We ran r2SCAN on Mg₆Cu₂Ag [Immm] and found that its average Mg Bader charge is 1.38 e, its average Cu Bader charge is -2.71 e and its average Ag Bader charge is -2.88 e. When RaSrCu₃AmO₇ [Pmm2] is calculated with r2SCAN+U, the average Ra Bader charge is 1.59 e, the average Sr Bader charge is 1.62 e, the average Cu Bader charge is 1.08 e, the average Am Bader charge is 2.23 e and the average O Bader charge is -1.24 e. When Zr₅Ga₂Bi [I4/mcm] is calculated with r2SCAN, the average Zr Bader charge is 0.98 e, the average Ga Bader charge is -1.59 e and the average Bi Bader charge is -1.72 e. When Ca₃Au₈Sn [R3m] is calculated with r2SCAN, the average Ca Bader charge is 1.44 e, the average Au Bader charge is -0.55 e and the average Sn Bader charge is 0.05 e. We ran r2SCAN on Mg2Tl [P-62m] and found that its average Mg Bader charge is 1.40 e and its average Tl Bader charge is -2.80 e. When YScPt₄Al₂ [P6̄m2] is calculated with r2SCAN, the average Y Bader charge is 1.82 e, the average Sc Bader charge is 1.72 e, the average Pt Bader charge is -1.86 e and the average Al Bader charge is 1.94 e. When SrAu₄Ge₃ [P4/mmm] is calculated with r2SCAN, the average Sr Bader charge is 1.46 e, the average Au Bader charge is -0.52 e and the average Ge Bader charge is 0.21 e. We ran r2SCAN on Y2Ga3Ge [Pmm2] and found that its average Y Bader charge is 1.61 e, its average Ga Bader charge is -0.69 e and its average Ge Bader charge is -1.15 e. We ran r2SCAN on HfNbMoAl [F4̄3m] and found that its average Hf Bader charge is 1.15 e, its average Nb Bader charge is 0.32 e, its average Mo Bader charge is -1.14 e and its average Al Bader charge is -0.33 e. We ran r2SCAN+rVV10 on Cs₂SnTe₄ [Pnma] and found that its average Cs Bader charge is 0.77 e, its average Sn Bader charge is 0.72 e and its average Te Bader charge is -0.57 e. We ran r2SCAN on InCrSeF₂ [P4/mmm] and found that its average In Bader charge is 0.88 e, its average Cr Bader charge is 1.61 e, its average Se Bader charge is -0.88 e and its average F Bader charge is -0.80 e. When Sc₅In₂Bi [I4/mcm] is calculated with r2SCAN, the average Sc Bader charge is 1.25 e, the average In Bader charge is -1.99 e and the average Bi Bader charge is -1.97 e. We ran r2SCAN+rVV10 on SnN₇H₁₆Se₃ [P1̄] and found that its average Sn Bader charge is 1.25 e, its average N Bader charge is -0.79 e, its average H Bader charge is 0.43 e and its average Se Bader charge is -0.88 e. When La₆SbAs₃P₂ [C2/m] is calculated with r2SCAN+rVV10, the average La Bader charge is 1.67 e, the average Sb Bader charge is -1.54 e, the average As Bader charge is -1.67 e and the average P Bader charge is -1.74 e. We ran r2SCAN on Rh₇Pt₄Ga [P1̄] and found that its average Rh Bader charge is 0.02 e, its average Pt Bader charge is -0.24 e and its average Ga Bader charge is 0.78 e. We ran r2SCAN+rVV10 on La₃AlO [Pm3̄m] and found that its average La Bader charge is 1.06 e, its average Al Bader charge is -1.70 e and its average O Bader charge is -1.47 e. When VWCr₂ [P4/mmm] is calculated with r2SCAN, the average V Bader charge is 0.68 e, the average W Bader charge is -0.63 e and the average Cr Bader charge is -0.03 e. When Mg₃P₂ (magnesium phosphide) [R3̄c] is calculated with r2SCAN, the average Mg Bader charge is 1.63 e and the average P Bader charge is -2.44 e. When CsMgPO₄ (cesium magnesium phosphate) [P2₁/c] is calculated with r2SCAN, the average Cs Bader charge is 0.89 e, the average Mg Bader charge is 1.77 e, the average P Bader charge is 3.90 e and the average O Bader charge is -1.64 e. We ran r2SCAN+U on CuSbTeO₆ [P3̄1c] and found that its average Cu Bader charge is 0.86 e, its average Sb Bader charge is 3.01 e, its average Te Bader charge is 3.34 e and its average O Bader charge is -1.20 e. We ran r2SCAN on LiBiZnF₆ [P3̄1c] and found that its average Li Bader charge is 0.92 e, its average Bi Bader charge is 2.29 e, its average Zn Bader charge is 1.52 e and its average F Bader charge is -0.79 e. When LiY(BH₄)₄ (lithium yttrium borohydride) [P4̄2m] is calculated with r2SCAN+rVV10, the average Li Bader charge is 0.91 e, the average Y Bader charge is 2.11 e, the average B Bader charge is 1.76 e and the average H Bader charge is -0.63 e. We ran r2SCAN+rVV10 on Ba₆Ag₂Al [Fmmm] and found that its average Ba Bader charge is 0.77 e, its average Ag Bader charge is -1.48 e and its average Al Bader charge is -1.67 e. When Sc4IrSb [P21/m] is calculated with r2SCAN, the average Sc Bader charge is 1.25 e, the average Ir Bader charge is -2.93 e and the average Sb Bader charge is -2.05 e. We ran r2SCAN on FeSi₃ [P2₁/m] and found that its average Fe Bader charge is -0.69 e and its average Si Bader charge is 0.23 e. When Hf₂Zr₈MnSb₅ [I422] is calculated with r2SCAN, the average Hf Bader charge is 0.76 e, the average Zr Bader charge is 1.01 e, the average Mn Bader charge is -1.00 e and the average Sb Bader charge is -1.71 e. When CuHfF6 [C2/m] is calculated with r2SCAN+U, the average Cu Bader charge is 1.54 e, the average Hf Bader charge is 2.94 e and the average F Bader charge is -0.75 e. When Ag₄Au₈Ga [Pmm2] is calculated with r2SCAN, the average Ag Bader charge is 0.26 e, the average Au Bader charge is -0.22 e and the average Ga Bader charge is 0.72 e. When Ba₄Ag₆F₁₉ [I23] is calculated with r2SCAN, the average Ag Bader charge is 1.17 e, the average Ba Bader charge is 1.75 e and the average F Bader charge is -0.74 e. When HfRh₆Ge₃P [P6̄m2] is calculated with r2SCAN, the average Hf Bader charge is 1.84 e, the average Rh Bader charge is -0.41 e, the average Ge Bader charge is 0.23 e and the average P Bader charge is -0.07 e. When La2PtSe [P63/mmc] is calculated with r2SCAN+rVV10, the average La Bader charge is 1.59 e, the average Pt Bader charge is -1.83 e and the average Se Bader charge is -1.36 e. When C₁₂H₁₂I₃N₂Sb [P1̄] is calculated with r2SCAN+rVV10, the average N Bader charge is -1.37 e, the average H Bader charge is 0.07 e, the average C Bader charge is 0.17 e, the average Sb Bader charge is 1.29 e and the average I Bader charge is -0.47 e.